{"compound": "tetragonal Al1 Au2 Ba1 Ga1", "space_group": "I-4m2", "method": "r2SCAN", "electronic density of states near the Fermi level (within about 0.4 eV) [states/eV per atom]": 0.484}
{"compound": "tetragonal Br1 Cl5 Rb2 V1", "space_group": "I4mm", "system": "substitutional Cr impurity at the vanadium site, substituted fraction x = 1/4", "method": "r2SCAN", "a [angstrom]": 7.101, "c [angstrom]": 10.07, "⟨d⟩ from the doped site to its 6 NNs [angstrom]": 2.380, "ΔV_atom/V_atom [%]": 0.203}
{"compound": "orthorhombic Au2 V1", "space_group": "Cmcm", "method": "OFR2", "calculated bandgap energy [eV]": 0.00}
{"compound": "monoclinic Cu1 F2 O2", "space_group": "C2/m", "system": "substitutional Sn impurity at the Cu site, Sn doping level: 25%", "method": "r2SCAN+D3(BJ)", "remark": "doubtful", "total spin magnetic moment of the cell [μ_B]": 9}
{"compound": "(110) monoclinic Bi1 C4 Y8 surface", "space_group": "C2/m", "system": "10.4 Å thick layer", "method": "r2SCAN", "mean distance to the closest neighbouring atom [angstrom]": 2.412, "extent of the slab's atomic coordinates along the surface normal [angstrom]": 9.668, "separation of the closest pair of atoms [angstrom]": 2.200}
{"compound": "tetragonal Ga1 Ni2 Ti1", "space_group": "P4/mmm", "system": "neutral Ni-on-Ti antisite defect, 32-atom host supercell, chemical potentials taken from the elemental phases", "method": "SevenNet-l3i5 (machine-learned potential)", "formation enthalpy [eV]": 0.33}
{"compound": "rhombohedral Ba1 I1 Sb1 Sr1", "space_group": "R3m", "method": "HSE06", "atomic volume [A^3/atom]": 43.4}
{"compound": "orthorhombic Cd3 Mg2 S1 Te4", "space_group": "Imm2", "method": "HSEsol", "calculated bandgap energy [eV]": 1.66}
{"compound": "PtPd4InGe", "space_group": "P4/mmm", "system": "neutral Pd-on-Ge antisite, 28-atom cell, from the pure elements", "method": "r2SCAN+rVV10", "formation enthalpy [eV]": 3.63}
{"compound": "orthorhombic Be2 Hf1", "space_group": "Cmmm", "method": "LAK", "electronic density of states near the Fermi level (within about 0.4 eV) [states/eV per atom]": 0.489}
{"compound": "(11-20) rhombohedral Hg1 Se2 Te3 Zn4 surface", "space_group": "R3m", "system": "4.2 Å thick layer", "method": "PBEsol", "calculated lowest direct band-gap energy E_dir [eV]": 2.040}
{"compound": "monoclinic Cd5 Pb1 S3 Te3", "space_group": "Cm", "system": "neutral Te vacancy (next to 2 Cd and 2 Pb), 36-atom host supercell, chemical potentials taken from the elemental phases", "method": "LDA", "remark": "doubtful: it includes the strain energy of another functional's geometry", "formation enthalpy [eV]": 1.72}